Computed values

We ran r2SCAN+U on Mo2O8P (P2_12_12_1) and found that its electronic DOS at the Fermi energy is 0.068 per eV per atom.

We ran r2SCAN on Zr2RhGe2 (P4/mbm) and found that its electronic DOS at the Fermi energy is 0.50 per eV per atom.

We ran r2SCAN on In2ZnRh4Ni (P4/mmm) and found that its electronic DOS at the Fermi energy is 0.40 per eV per atom.

We ran r2SCAN on Pd3Mg2Ba (P6/mmm) and found that its electronic DOS at the Fermi energy is 0.33 per eV per atom.